Calculated properties

| formula | space group | system | theory | remark | work function [eV] |
|---|---|---|---|---|---|
| Zr2WTiTe8 | No. 12 | freestanding sheet, thickness of 2 layers | rVV10 | - | 4.88 |
| Yb5Si3 | No. 193 | (10-11) surface plane, t_film = 11.9 Å | HSE | - | 2.66 |
| ZrOsAs | No. 189 | (10-10) surface plane, t_film = 5.7 Å | HSE | - | 3.92 |
| LuIrSn | No. 189 | (10-10) surface plane, t_film = 19.3 Å | HSE12 | - | 3.85 |
| IrBi2 | No. 12 | (001) surface plane, t_film = 11.4 Å | r²SCAN | - | 3.96 |
| TaMoB | No. 63 | (001) surface plane, t_film = 4.7 Å | HSE | - | 4.01 |
| Pd3Cu | No. 194 | (0001) surface plane, t_film = 11.1 Å | GGA-PBEsol | - | 5.26 |
| HfAuN | Pmmn | (100) surface, 9.2 Å film | HSE | - | 3.73 |
| PtCu3 | R-3m | (11-20) surface, 4.0 Å film | r²SCAN | - | 4.78 |
| Hf3RuZn2 | No. 123 | (110) surface plane, t_film = 4.6 Å | HSE | - | 4.18 |
| YMnAu4 | No. 123 | (110) surface plane, t_film = 5.0 Å | r²SCAN | - | 3.94 |
| Ir3Rh5 | P4/mmm | (110) surface, 7.6 Å film | HSE | - | 5.40 |
| Cu2SiSe4 | No. 121 | (101) surface plane, t_film = 14.2 Å | r²SCAN | - | 5.69 |
| Pd2Ga2Al | - | film, in (10-10) orientation,, film thickness ~11 Å, plane indexed on the ordered lattice, Tl replacing the outermost Ga atoms | HSEsol | - | 4.16 |
| Ca2AlF8 | - | film, in (100) orientation,, film thickness ~13 Å, plane indexed on the ordered lattice, Mg replacing the outermost Ca atoms | HISS | - | 10.59 |
| Sr3Ga4 | No. 71 | (100) surface plane, t_film = 10.7 Å | SOGGA | - | 2.95 |
| Ti2Ga3 | No. 83 | (110) surface plane, t_film = 8.8 Å | HSE | - | 3.72 |
| CrB-type vanadium monoboride | - | (100) surface plane, t_film = 9.0 Å | SCAN+rVV10 | - | 4.26 |
| Nb4VMn5 | P4/mmm | (110) surface, 4.2 Å film | GGA-PBEsol | doubtful | 4.41 |
| Ga2Al3O8 | C2/m | (100) surface, 9.0 Å film | GGA-PBEsol | - | 6.99 |
| Ag4Al3 | - | film, in (100) orientation,, approximately 11 Å thick, {211} in cubic notation, with mercury replacing the outermost silver | HSE12s | - | 4.40 |
| LiScAuAl | No. 216 | (110) surface plane, t_film = 6.8 Å | r²SCAN | - | 3.22 |
| SnHgSe2 | No. 160 | freestanding sheet, thickness of 3 layers | r²SCAN+D3(BJ) | doubtful | 4.22 |
| Mg2LaAu4Zn | No. 166 | (11-20) surface plane, t_film = 6.8 Å | r²SCAN+D3(BJ)-ATM | - | 3.89 |